Calculated properties

Q: What does r²SCAN with HSE06 band edges give for interstitial N in MgCN2 (space group P63/mmc)?
A: The emission width at 300 K (electron capture at charge 0) is 0.92 eV.